Formula & Functional & Remark & Breaking C-O bond distance at the TS [Å] & Modulus of the imaginary harmonic frequency of the transition structure on a rigid slab [cm⁻¹] & net Bader charge of the adsorbate at the transition state [e] & ZPE correction to Ea,fwd [eV] \\
\hline
the reaction CH2CCHC(CH2)O* → CH2CCHCCH2* + O* on Ni/Si-terminated NiSi(010) (axes b < a < c) & rev-vdW-DF2 & - & 1.92 & 407 & -2.65 & -0.09 \\
reaction CH3OH* → CH3* + OH* on Al-terminated γ-TiAl(110) & rev-vdW-DF2 & the program warned about an electronic state & 2.02 & 510 & -0.66 & -0.15 \\